With MACE-MPA-0 (machine-learned potential), we obtain for tetragonal Co3GaAl2 (P4/mmm, no. 123) a volume of 11.7 Å³/atom. Calculations on CaZnSbH (R-3m) with PBEsol yield a volume of 20.3 Å³/atom. Calculations on SrPtAl2Si (Fmm2) with r²SCAN yield a volume of 19.6 Å³/atom. Calculations on orthorhombic SnS2 (Cmc21, no. 36) with rev-vdW-DF2 yield a volume of 23.1 Å³/atom. With PBEsol, we obtain for tetragonal Pd4Se (P-421c, no. 114) a volume of 15.4 Å³/atom. Calculations on tetragonal MoCo2Cu (I4/mmm, no. 139) with r2SCAN+rVV10 yield a volume of 11.5 Å³/atom. Calculations on NbCrGaC (P63mc) with SevenNet-l3i5 (machine-learned potential) yield a volume of 13.2 Å³/atom. With PBEsol, we obtain for monoclinic LaCoC (P21/c, no. 14) a volume of 15.1 Å³/atom. Calculations on orthorhombic CaPdAl2Ge (Fmm2, no. 42) with PET-MAD-S 1.6 (machine-learned potential) yield a volume of 19.1 Å³/atom. Calculations on orthorhombic Zr2TiCo3Cu6 (Fmmm, no. 69) with r²SCAN yield a volume of 12.9 Å³/atom. Calculations on monoclinic Ni7PtAl4 (Pm, no. 6) with r²SCAN yield a volume of 11.7 Å³/atom. With PET-MAD-S 1.6 (machine-learned potential), we obtain for trigonal TiNbCAs (P-3m1, no. 164) a volume of 13.8 Å³/atom. Calculations on monoclinic ordered Cd0.8Hg0.2Te (Cm, no. 8) with Stillinger-Weber (force field) yield a volume of 33.9 Å³/atom. With SevenNet-l3i5 (machine-learned potential), we obtain for monoclinic Nb3VO8 (Pm, no. 6) a volume of 13.6 Å³/atom. Calculations on Ba2SnTe3 (P-3m1) with HSE06 yield a volume of 39.9 Å³/atom. With PBEsol, we obtain for monoclinic Fe5Pt4Pd (P2/m, no. 10) a volume of 13.4 Å³/atom.